Relaxed structures from a DFT study of a Si vacancy near the interface of SiO2 on the polar faces of 4H-SiC (model 3)

They can include metastable forms and reference structures, such as a clean host or a free molecule. Learned potentials proposed many of the starting structures, and made any amorphous part.

A periodic cell (C91H8O62Si118, charge +1, net moment 1 μB), relaxed in r2SCAN:
279
Lattice="11.0972 0 0 -0.4268 11.089 0 -0.2774 0.1456 26.3739" pbc="T T T"
C 4.128 4.5 0.588
C 3.278 7.49 0.583
C 0.042 0.057 0.737
C 8.036 0.792 0.66
C 5.034 1.529 0.684
C 1.962 2.188 0.737
C 10.132 3.016 0.715
C 7.14 3.767 0.664
C 1.157 5.225 0.729
C 6.316 6.713 0.746
C 5.513 9.65 0.665
C 9.3 5.971 0.78
C 0.337 8.178 0.779
C 8.513 8.987 0.809
C 2.42 10.416 0.83
Si 3.72 2.756 1.215
Si 2.87 5.743 1.247
Si 9.775 1.267 1.26
Si 6.742 2.031 1.295
Si 0.728 3.502 1.317
Si 8.852 4.246 1.306
Si 5.854 4.985 1.286
Si -0.102 6.461 1.349
Si 8.032 7.208 1.328
Si 5.017 7.946 1.287
Si 4.194 10.889 1.267
Si 2.032 8.664 1.359
Si 10.232 9.451 1.392
Si 7.177 10.189 1.357
Si 1.628 0.549 1.606
C 3.727 2.764 3.149
C 9.733 1.28 3.192
C 6.731 2.025 3.189
C 0.749 3.502 3.215
C 8.859 4.24 3.205
C 5.865 4.983 3.179
C 2.889 5.734 3.162
C -0.095 6.463 3.237
C 8.021 7.22 3.219
C 5.016 7.947 3.186
C 2.044 8.672 3.249
C 7.17 10.168 3.233
C 4.174 10.893 3.188
C 10.18 9.43 3.274
C 1.618 0.548 3.4
Si 6.305 0.303 3.836
Si 8.443 2.513 3.825
Si 5.441 3.26 3.802
Si 2.462 4.002 3.804
Si 10.569 4.739 3.844
Si 7.582 5.479 3.821
Si 4.591 6.22 3.808
Si 1.613 6.949 3.847
Si 6.729 8.437 3.835
Si 3.748 9.174 3.845
Si 3.348 1.052 3.869
Si 0.314 1.797 3.893
Si 9.73 7.7 3.864
Si 0.771 9.891 3.93
Si 8.883 10.658 3.862
C 6.305 0.299 5.737
C 8.441 2.516 5.732
C 5.446 3.26 5.709
C 2.466 4 5.71
C 10.577 4.742 5.747
C 7.585 5.479 5.725
C 4.596 6.222 5.706
C 1.615 6.957 5.741
C 6.731 8.432 5.735
C 3.746 9.179 5.748
C 3.334 1.049 5.763
C 0.325 1.791 5.781
C 9.726 7.699 5.762
C 0.765 9.906 5.809
C 8.874 10.653 5.763
Si 6.727 2.028 6.342
Si 8.868 4.247 6.349
Si 5.872 4.989 6.329
Si 2.893 5.724 6.326
Si 1.617 0.556 6.396
Si 9.717 1.29 6.38
Si 3.744 2.778 6.35
Si 0.764 3.518 6.37
Si -0.087 6.468 6.371
Si 8.016 7.203 6.357
Si 5.023 7.94 6.351
Si 2.046 8.673 6.389
Si 10.149 9.419 6.402
Si 7.161 10.153 6.364
Si 4.176 10.9 6.375
C 6.721 2.027 8.234
C 3.734 2.78 8.243
C 8.876 4.252 8.243
C 5.868 4.993 8.225
C 2.891 5.729 8.202
C 5.021 7.937 8.248
C 1.612 0.554 8.302
C 9.721 1.289 8.267
C 0.771 3.518 8.272
C -0.076 6.476 8.272
C 8.027 7.204 8.253
C 2.041 8.675 8.286
C 10.151 9.422 8.301
C 7.159 10.145 8.262
C 4.165 10.9 8.268
Si 7.154 3.762 8.832
Si 4.146 4.508 8.842
Si 10.992 0.061 8.926
Si 8.007 0.79 8.861
Si 5.001 1.552 8.87
Si 2.045 2.284 8.913
Si 10.158 3.016 8.876
Si 1.214 5.248 8.878
Si 9.319 5.98 8.877
Si 6.319 6.716 8.855
Si 3.313 7.425 8.869
Si 0.337 8.197 8.933
Si 8.448 8.92 8.914
Si 5.442 9.661 8.878
Si 2.463 10.396 8.913
C 7.991 0.783 10.742
C 7.125 3.78 10.708
C 6.34 6.721 10.745
C 10.981 0.067 10.845
C 4.966 1.586 10.769
C 2.044 2.275 10.837
C 10.18 3.033 10.77
C 4.002 4.644 10.766
C 1.407 5.304 10.821
C 9.378 5.98 10.775
C 3.267 7.235 10.801
C 8.455 8.909 10.835
C 5.409 9.638 10.775
C 2.46 10.36 10.821
C 0.34 8.211 10.865
C 2.908 5.728 11.062
Si 6.705 2.04 11.289
Si 8.877 4.262 11.314
Si 5.812 5.024 11.294
Si 1.606 0.536 11.442
Si 9.672 1.309 11.423
Si 0.811 3.558 11.423
Si 8.054 7.159 11.43
Si 4.996 7.871 11.369
Si 7.14 10.133 11.386
Si 4.153 10.909 11.397
Si 3.713 2.859 11.469
Si 0.008 6.474 11.46
Si 2.061 8.616 11.483
Si 10.149 9.437 11.509
C 6.694 2.011 13.105
C 8.884 4.266 13.142
C 5.778 4.995 13.124
C 1.599 0.575 13.333
C 9.599 1.308 13.348
C 0.722 3.541 13.33
C 4.992 7.878 13.255
C 7.12 10.108 13.266
C 4.172 10.908 13.29
C -0.012 6.462 13.398
C 8.032 7.106 13.365
C 2.098 8.67 13.441
C 3.765 2.835 13.497
C 10.15 9.453 13.476
Si 6.312 0.343 13.786
Si 6.734 8.345 13.845
Si 0.224 1.779 13.854
Si 8.266 2.663 13.868
Si 5.631 3.308 13.915
Si 10.495 4.759 13.913
Si 7.507 5.279 13.887
Si 4.604 6.165 13.897
Si 3.332 1.034 13.95
Si 9.73 7.681 14.022
Si 3.848 9.178 13.973
Si 8.767 10.66 13.998
Si 1.659 6.979 14.146
Si 0.796 9.968 14.073
Si 2.337 3.845 14.219
C 7.139 3.752 15.115
O 6.441 0.563 15.4
O 0.035 1.821 15.463
O 10.209 4.825 15.541
O 4.787 5.937 15.494
H 9.724 7.637 15.504
O 6.677 8.222 15.467
O 3.362 0.86 15.575
O 4.222 9.152 15.598
O 8.449 10.671 15.63
O 1.011 10.191 15.714
O 1.996 3.522 15.81
O 1.758 7.202 15.766
H 7.143 3.757 16.2
Si 5.54 8.744 16.503
Si 7.109 11.106 16.463
Si 2.366 0.119 16.622
Si 0.898 2.547 16.611
Si 10.478 4.851 17.14
Si 4.705 6.039 17.11
Si 1.856 6.703 17.317
O 6.303 9.943 17.277
O 1.585 1.331 17.396
O 7.921 1.199 17.468
O -0.132 3.356 17.55
O 0.621 5.756 17.547
O 3.182 5.832 17.54
O 5.19 7.535 17.514
O 5.543 4.862 17.796
O 2.729 10.493 17.816
O 9.302 5.527 18.022
O 1.818 7.803 18.486
Si 7.617 1.66 18.97
O 7.057 3.175 19.006
Si 5.74 4.089 19.21
O 10.491 7.651 19.436
Si 2.586 10.519 19.437
Si 9.606 6.274 19.463
O 4.478 3.155 19.6
O 6.541 0.671 19.687
O 9.012 1.602 19.786
Si 0.887 8.217 19.765
O 1.155 9.826 19.841
O 3.838 9.608 19.923
O 3.071 0.935 20.047
O 8.157 6.676 20.025
O 10.408 5.161 20.342
O 5.975 5.202 20.353
O 5.857 7.851 20.529
Si 3.854 2.177 20.749
Si 6.757 6.541 20.812
Si 4.769 8.928 21.06
O 1.313 7.634 21.219
Si 6.286 0.593 21.303
Si 9.061 1.687 21.396
O 5.032 1.541 21.663
O 2.931 3.061 21.728
O 9.411 3.188 21.835
Si 10.358 4.491 21.817
O 5.584 10.154 21.759
O 10.138 0.657 22.003
O 7.61 1.228 21.983
O 2.783 5.708 22.089
O 3.787 8.142 22.061
Si 2.449 7.279 22.323
O 0.699 4.134 22.43
O 7.1 6.372 22.387
Si 2.301 4.254 22.613
O 9.653 5.579 22.759
O 8.741 9.636 23.25
Si 8.268 5.995 23.432
Si 9.508 11.053 23.442
O 2.002 7.596 23.883
O -0.119 11.012 24.108
O 2.722 4.184 24.192
O 8.671 7.278 24.308
Si 8.06 8.741 24.415
O 9.038 0.835 24.459
O 7.806 4.895 24.494
O 6.453 8.615 24.513
O 5.299 4.154 24.592
O 7.137 2.426 24.654
O 4.079 6.413 24.747
O 3.961 9.116 24.681
O 5.968 11.102 24.654
Si 3.928 4.828 25.092
Si 3.171 7.737 25.053
Si 7.598 0.992 25.18
Si 6.771 3.879 25.185
Si 5.39 9.676 25.181
Si 0.829 0.394 25.553
O 1.367 1.97 25.691
O 8.543 9.442 25.784
O 1.754 10.552 25.779
H 4.767 1.655 25.959
H 9.885 3.184 25.99
H 0.826 5.365 26.003
H 6.057 6.86 26.025
H 9.056 6.13 26.065
H 0.059 8.337 26.054

A periodic cell (C91H8O62Si118, charge +1, net moment 1 μB), relaxed in r2SCAN:
279
Lattice="11.0972 0 0 -0.4268 11.089 0 -0.2774 0.1456 26.3739" pbc="T T T"
C 4.125 4.513 0.607
C 3.272 7.501 0.582
C 0.038 0.069 0.75
C 8.033 0.805 0.67
C 5.03 1.545 0.701
C 10.132 3.03 0.734
C 7.138 3.781 0.679
C 1.156 5.237 0.748
C 5.507 9.662 0.673
C 1.959 2.201 0.757
C 9.299 5.984 0.792
C 6.314 6.725 0.76
C 0.334 8.189 0.792
C 8.511 8.995 0.818
C 2.415 10.428 0.842
Si 3.716 2.771 1.235
Si 9.773 1.28 1.271
Si 6.74 2.045 1.306
Si 0.728 3.515 1.339
Si 8.85 4.26 1.32
Si 5.851 4.997 1.301
Si 2.868 5.757 1.26
Si 8.031 7.219 1.343
Si 5.011 7.957 1.291
Si 4.189 10.903 1.277
Si -0.103 6.472 1.366
Si 2.03 8.673 1.368
Si 10.229 9.462 1.403
Si 7.175 10.2 1.36
Si 1.624 0.56 1.621
C 9.734 1.294 3.203
C 6.73 2.04 3.201
C 3.723 2.782 3.172
C 0.751 3.518 3.239
C 8.858 4.254 3.222
C 5.861 4.997 3.198
C 2.887 5.749 3.182
C 8.021 7.229 3.235
C 5.013 7.958 3.197
C 7.17 10.179 3.238
C 4.171 10.908 3.199
C -0.093 6.474 3.257
C 2.043 8.682 3.263
C 10.181 9.439 3.287
C 1.616 0.561 3.416
Si 6.306 0.315 3.841
Si 8.442 2.525 3.835
Si 5.438 3.273 3.82
Si 2.462 4.023 3.834
Si 7.577 5.489 3.84
Si 4.587 6.232 3.827
Si 6.73 8.449 3.839
Si 3.346 1.069 3.885
Si 0.314 1.813 3.909
Si 10.568 4.752 3.865
Si 1.614 6.96 3.871
Si 9.732 7.709 3.881
Si 3.747 9.188 3.851
Si 0.772 9.902 3.942
Si 8.885 10.669 3.868
C 6.308 0.311 5.74
C 8.441 2.526 5.74
C 5.443 3.273 5.728
C 7.575 5.487 5.747
C 4.592 6.237 5.736
C 6.735 8.445 5.741
C 3.332 1.071 5.779
C 0.327 1.811 5.796
C 2.467 4.03 5.756
C 10.575 4.755 5.768
C 1.618 6.97 5.776
C 9.731 7.704 5.782
C 3.748 9.195 5.755
C 0.77 9.917 5.826
C 8.88 10.663 5.766
Si 6.728 2.039 6.35
Si 5.027 7.96 6.347
Si 1.615 0.574 6.404
Si 9.719 1.302 6.385
Si 3.745 2.8 6.384
Si 0.762 3.537 6.404
Si 8.864 4.255 6.363
Si 5.86 4.996 6.36
Si 2.897 5.753 6.386
Si -0.084 6.472 6.404
Si 8.016 7.211 6.368
Si 2.054 8.688 6.402
Si 10.151 9.427 6.412
Si 7.168 10.168 6.363
Si 4.178 10.92 6.374
C 6.722 2.034 8.237
C 5.046 7.97 8.247
C 1.605 0.571 8.302
C 9.724 1.295 8.267
C 3.728 2.806 8.279
C 0.772 3.542 8.306
C 8.868 4.257 8.251
C 5.842 4.996 8.263
C 2.899 5.78 8.316
C -0.067 6.473 8.314
C 8.025 7.208 8.259
C 2.051 8.701 8.319
C 10.157 9.425 8.31
C 7.175 10.161 8.256
C 4.167 10.921 8.26
Si 7.145 3.767 8.843
Si 10.991 0.067 8.934
Si 8.015 0.802 8.866
Si 5.004 1.566 8.876
Si 2.037 2.293 8.934
Si 10.149 3.018 8.887
Si 9.312 5.981 8.89
Si 6.318 6.717 8.858
Si 3.36 7.504 8.888
Si 0.339 8.198 8.944
Si 8.452 8.923 8.918
Si 5.463 9.7 8.864
Si 2.464 10.438 8.906
Si 4.116 4.525 8.952
Si 1.227 5.255 8.979
C 7.993 0.778 10.743
C 7.106 3.774 10.706
C 6.277 6.721 10.732
C 5.436 9.683 10.745
C 4.98 1.563 10.759
C 2.027 2.272 10.843
C 10.132 2.998 10.767
C 9.345 5.973 10.776
C 8.459 8.897 10.834
C 2.462 10.429 10.801
C 3.964 4.57 10.89
C 1.345 5.228 10.923
C 0.374 8.184 10.864
C 10.548 11.145 10.851
Si 6.706 2.031 11.297
Si 8.85 4.246 11.319
Si 5.792 5.003 11.325
Si 4.991 7.962 11.314
Si 9.656 1.291 11.445
Si 0.731 3.494 11.443
Si 8.024 7.152 11.438
Si 7.155 10.142 11.389
Si 4.173 10.924 11.393
Si 1.583 0.562 11.459
Si 3.724 2.781 11.499
Si -0.034 6.447 11.498
Si 2.015 8.781 11.501
Si 10.149 9.431 11.529
C 2.743 5.279 11.632
C 6.694 1.984 13.107
C 8.873 4.238 13.134
C 5.84 4.973 13.129
C 2.824 5.592 13.194
C 4.952 7.856 13.185
C 1.589 0.571 13.34
C 0.674 3.484 13.311
C 7.113 10.087 13.257
C 4.174 10.873 13.268
C 9.588 1.277 13.377
C -0.085 6.46 13.404
C 8.006 7.094 13.351
C 2.072 8.695 13.384
C 3.776 2.757 13.455
C 10.143 9.438 13.484
Si 6.306 0.318 13.783
Si 4.558 6.095 13.772
Si 6.696 8.32 13.8
Si 3.349 1.008 13.929
Si 0.211 1.772 13.879
Si 8.257 2.642 13.878
Si 5.625 3.287 13.904
Si 10.476 4.723 13.901
Si 7.511 5.252 13.89
Si 1.657 6.934 13.943
Si 3.829 9.15 13.937
Si 2.363 3.871 14.028
Si 9.691 7.663 14.026
Si 8.752 10.63 14.009
Si 0.788 9.977 14.075
C 7.134 3.722 15.12
O 6.437 0.518 15.398
O 4.642 5.888 15.399
O 6.607 8.162 15.416
O 3.426 0.827 15.545
O 0.076 1.861 15.491
O 10.117 4.737 15.516
H 9.661 7.632 15.507
O 1.926 7.109 15.563
O 4.183 9.129 15.56
O 8.431 10.6 15.637
O 2.059 3.615 15.665
O 1.038 10.201 15.713
H 7.139 3.713 16.206
Si 1.03 2.642 16.54
Si 5.483 8.68 16.466
Si 7.085 11.032 16.465
Si 2.413 0.143 16.606
Si 4.604 5.96 17.015
Si 10.479 4.875 17.088
Si 1.851 6.738 17.152
O 1.709 1.422 17.34
O 0.47 6.004 17.298
O 6.264 9.861 17.254
O 5.108 7.452 17.442
O 7.91 1.113 17.478
O 0.078 3.482 17.537
O 3.086 5.769 17.499
O 5.448 4.789 17.714
O 2.762 10.517 17.809
O 9.311 5.435 18.059
O 1.834 7.842 18.335
O 7.014 3.143 18.929
Si 7.593 1.636 18.956
Si 5.709 4.073 19.146
O 10.541 7.611 19.397
Si 2.607 10.511 19.427
Si 9.646 6.243 19.459
O 4.464 3.155 19.624
O 6.526 0.658 19.697
Si 0.944 8.19 19.669
O 8.986 1.617 19.781
O 1.178 9.801 19.797
O 3.853 9.591 19.921
O 8.209 6.676 20.032
O 3.077 0.916 20.063
O 5.998 5.217 20.247
O 10.459 5.157 20.362
O 5.906 7.861 20.495
Si 3.851 2.164 20.766
Si 6.783 6.531 20.766
Si 4.802 8.914 21.044
O 1.418 7.594 21.111
Si 6.283 0.586 21.313
Si 9.051 1.693 21.39
O 5.03 1.531 21.681
O 2.921 3.029 21.759
O 9.409 3.191 21.833
Si 10.369 4.485 21.831
O 5.594 10.143 21.765
O 10.131 0.667 22.003
O 7.607 1.229 21.989
O 2.806 5.674 22.096
O 3.85 8.096 22.051
O 7.088 6.324 22.349
Si 2.492 7.255 22.279
O 0.698 4.122 22.469
Si 2.302 4.234 22.634
O 9.65 5.57 22.767
O 8.74 9.651 23.259
Si 8.253 5.99 23.413
Si 9.505 11.069 23.445
O 2.023 7.6 23.834
O -0.123 11.035 24.117
O 2.718 4.18 24.217
O 8.648 7.283 24.279
Si 8.057 8.749 24.417
O 9.036 0.843 24.47
O 7.793 4.914 24.503
O 6.45 8.632 24.526
O 5.291 4.154 24.612
O 7.141 2.442 24.666
O 3.956 9.128 24.682
O 5.961 11.118 24.666
O 4.077 6.417 24.758
Si 3.165 7.744 25.034
Si 3.922 4.833 25.107
Si 7.596 1.005 25.187
Si 6.769 3.892 25.196
Si 5.382 9.69 25.187
Si 0.824 0.408 25.563
O 1.364 1.983 25.712
O 8.554 9.43 25.792
O 1.747 10.563 25.792
H 4.758 1.676 25.975
H 9.891 3.202 26.009
H 0.823 5.374 26.022
H 6.059 6.869 26.039
H 9.055 6.145 26.076
H 0.054 8.344 26.068

A periodic cell (C91H8O62Si118, charge +1, net moment 1 μB), relaxed in r2SCAN:
279
Lattice="11.0972 0 0 -0.4268 11.089 0 -0.2774 0.1456 26.3739" pbc="T T T"
C 4.11 4.497 0.604
C 3.257 7.485 0.582
C 0.026 0.051 0.749
C 8.018 0.788 0.67
C 5.015 1.525 0.698
C 10.115 3.011 0.728
C 7.122 3.767 0.673
C 1.14 5.22 0.743
C 5.493 9.645 0.676
C 1.946 2.182 0.752
C 9.283 5.967 0.791
C 6.298 6.709 0.76
C 0.319 8.172 0.791
C 8.496 8.982 0.819
C 2.402 10.409 0.844
Si 3.703 2.752 1.23
Si 9.758 1.261 1.268
Si 6.724 2.028 1.301
Si 0.712 3.496 1.33
Si 8.834 4.242 1.315
Si 5.835 4.982 1.3
Si 2.852 5.74 1.258
Si 8.014 7.204 1.34
Si 4.995 7.94 1.295
Si 4.176 10.884 1.28
Si -0.119 6.455 1.361
Si 2.016 8.656 1.37
Si 10.216 9.445 1.402
Si 7.159 10.183 1.364
Si 1.612 0.542 1.62
C 9.715 1.272 3.199
C 6.712 2.02 3.197
C 3.709 2.76 3.167
C 0.733 3.495 3.229
C 8.838 4.235 3.215
C 5.842 4.98 3.197
C 2.869 5.728 3.179
C 8.001 7.214 3.232
C 4.993 7.937 3.201
C 7.151 10.159 3.241
C 4.155 10.886 3.203
C -0.111 6.456 3.251
C 2.027 8.661 3.264
C 10.165 9.422 3.286
C 1.603 0.539 3.414
Si 6.288 0.296 3.844
Si 8.424 2.505 3.829
Si 5.423 3.255 3.817
Si 2.445 3.999 3.822
Si 7.558 5.473 3.834
Si 4.565 6.213 3.833
Si 6.706 8.429 3.846
Si 3.333 1.049 3.886
Si 0.297 1.787 3.899
Si 10.548 4.732 3.85
Si 1.597 6.941 3.868
Si 9.712 7.692 3.874
Si 3.73 9.166 3.861
Si 0.757 9.88 3.945
Si 8.866 10.647 3.867
C 6.29 0.291 5.743
C 8.423 2.505 5.733
C 5.43 3.256 5.726
C 2.445 3.997 5.739
C 7.556 5.472 5.738
C 4.562 6.212 5.747
C 6.703 8.421 5.749
C 3.321 1.05 5.782
C 0.307 1.778 5.786
C 10.553 4.733 5.752
C 1.596 6.946 5.772
C 9.706 7.688 5.774
C 3.729 9.171 5.765
C 0.756 9.892 5.827
C 8.857 10.637 5.764
Si 6.711 2.018 6.348
Si 8.841 4.237 6.347
Si 1.604 0.547 6.402
Si 9.697 1.274 6.375
Si 3.734 2.781 6.379
Si 0.739 3.506 6.364
Si 5.844 4.981 6.361
Si 2.859 5.713 6.381
Si -0.11 6.454 6.375
Si 7.991 7.197 6.364
Si 4.995 7.931 6.384
Si 2.038 8.661 6.42
Si 10.135 9.409 6.409
Si 7.143 10.143 6.369
Si 4.163 10.894 6.386
C 6.709 2.016 8.235
C 8.847 4.242 8.232
C 1.603 0.547 8.3
C 9.701 1.263 8.254
C 3.727 2.796 8.278
C 0.732 3.487 8.27
C 5.834 4.99 8.259
C 2.832 5.71 8.31
C -0.114 6.464 8.292
C 8.001 7.202 8.253
C 4.988 7.922 8.285
C 2.041 8.656 8.327
C 10.143 9.41 8.305
C 7.146 10.132 8.262
C 4.157 10.895 8.272
Si 7.13 3.751 8.836
Si 10.986 0.051 8.925
Si 7.993 0.774 8.864
Si 4.994 1.546 8.878
Si 2.039 2.276 8.906
Si 10.109 2.985 8.854
Si 4.12 4.525 8.948
Si 1.123 5.202 8.879
Si 9.269 5.97 8.869
Si 6.302 6.715 8.88
Si 0.329 8.19 8.939
Si 8.439 8.913 8.921
Si 5.434 9.654 8.891
Si 2.46 10.394 8.919
Si 3.296 7.397 8.978
C 7.996 0.772 10.74
C 10.12 2.99 10.729
C 7.137 3.76 10.7
C -0.103 0.059 10.838
C 4.976 1.583 10.762
C 2.042 2.332 10.807
C 9.312 5.967 10.755
C 6.341 6.73 10.759
C 8.469 8.907 10.839
C 5.438 9.658 10.776
C 2.468 10.384 10.812
C 4.059 4.663 10.885
C 3.321 7.265 10.927
C 0.364 8.168 10.857
Si 6.714 2.03 11.296
Si 0.699 3.527 11.345
Si 8.852 4.238 11.309
Si 5.882 5.017 11.333
Si 1.615 0.563 11.437
Si 9.665 1.282 11.431
Si 5.046 7.92 11.416
Si 7.158 10.139 11.398
Si 4.175 10.913 11.398
Si 3.748 2.859 11.482
Si -0.128 6.475 11.453
Si 8.036 7.172 11.452
Si 2.082 8.651 11.509
Si 10.162 9.432 11.522
C 3.271 5.832 11.608
C 6.736 2.01 13.106
C 8.921 4.258 13.121
C 5.905 5.005 13.141
C 0.742 3.578 13.21
C 2.967 5.736 13.19
C 1.633 0.619 13.312
C -0.007 6.474 13.343
C 5.071 7.91 13.279
C 7.167 10.123 13.273
C 4.214 10.906 13.274
C 9.643 1.314 13.355
C 3.82 2.81 13.429
C 8.069 7.122 13.376
C 2.108 8.754 13.419
C 10.189 9.472 13.477
Si 6.347 0.346 13.788
Si 0.275 1.834 13.808
Si 4.678 6.166 13.844
Si 3.392 1.055 13.907
Si 8.306 2.663 13.87
Si 5.678 3.322 13.903
Si 2.441 3.979 13.931
Si 10.526 4.765 13.865
Si 7.574 5.275 13.903
Si 1.738 7.003 13.94
Si 6.777 8.367 13.867
Si 9.764 7.694 14.002
Si 3.887 9.186 13.97
Si 8.806 10.673 14.009
Si 0.838 10.023 14.069
C 7.197 3.739 15.125
O 6.475 0.556 15.402
O 0.148 2 15.413
O 3.472 0.879 15.524
O 10.178 4.814 15.479
O 4.776 5.913 15.46
H 9.812 7.621 15.481
O 6.72 8.229 15.488
O 2.104 3.764 15.573
O 1.967 7.127 15.567
O 4.251 9.173 15.598
O 8.485 10.675 15.64
O 1.047 10.297 15.708
H 7.205 3.724 16.21
Si 1.106 2.766 16.467
Si 5.556 8.734 16.505
Si 7.133 11.093 16.471
Si 2.439 0.228 16.587
Si 10.518 4.948 17.06
Si 4.671 6.016 17.067
Si 1.896 6.785 17.16
O 1.776 1.551 17.279
O 0.499 6.076 17.307
O 6.321 9.933 17.287
O 7.941 1.188 17.476
O 0.145 3.564 17.488
O 3.139 5.828 17.514
O 5.171 7.51 17.486
O 5.497 4.839 17.773
O 2.744 10.587 17.807
O 9.335 5.479 18.027
O 1.863 7.889 18.344
Si 7.62 1.67 18.967
O 7.049 3.18 18.982
Si 5.736 4.099 19.193
Si 9.648 6.271 19.444
O 10.551 7.635 19.396
Si 2.605 10.546 19.424
O 4.483 3.175 19.634
O 6.546 0.686 19.692
Si 0.953 8.218 19.67
O 9.013 1.623 19.79
O 1.182 9.83 19.806
O 3.857 9.624 19.906
O 8.205 6.695 20.009
O 3.076 0.946 20.07
O 6.006 5.231 20.31
O 10.44 5.172 20.351
O 5.904 7.882 20.487
Si 3.861 2.185 20.771
Si 6.792 6.564 20.775
Si 4.802 8.94 21.031
O 1.421 7.608 21.108
Si 6.295 0.606 21.307
Si 9.067 1.699 21.399
O 5.041 1.546 21.68
O 2.932 3.048 21.763
O 9.429 3.195 21.842
Si 10.369 4.503 21.822
O 5.602 10.162 21.753
O 10.133 0.658 22.011
O 7.616 1.244 21.99
O 3.846 8.128 22.041
O 2.825 5.693 22.091
Si 2.498 7.272 22.273
O 0.706 4.156 22.447
O 7.111 6.389 22.358
Si 2.308 4.256 22.627
O 9.65 5.58 22.768
O 8.727 9.637 23.259
Si 8.257 5.999 23.422
Si 9.495 11.054 23.448
O 2.022 7.599 23.829
O -0.134 11.007 24.12
O 2.703 4.191 24.214
O 8.656 7.275 24.314
Si 8.049 8.739 24.424
O 9.027 0.831 24.472
O 7.774 4.904 24.484
O 6.442 8.615 24.531
O 5.277 4.142 24.607
O 7.132 2.429 24.666
O 3.948 9.119 24.685
O 5.953 11.103 24.666
O 4.073 6.411 24.762
Si 3.157 7.736 25.036
Si 3.913 4.827 25.107
Si 7.586 0.991 25.188
Si 6.756 3.882 25.188
Si 5.375 9.675 25.19
Si 0.814 0.387 25.564
O 1.353 1.962 25.707
O 8.535 9.434 25.795
O 1.736 10.542 25.794
H 4.743 1.652 25.972
H 9.871 3.18 26.003
H 0.809 5.358 26.017
H 6.04 6.854 26.039
H 9.038 6.13 26.076
H 0.042 8.33 26.067
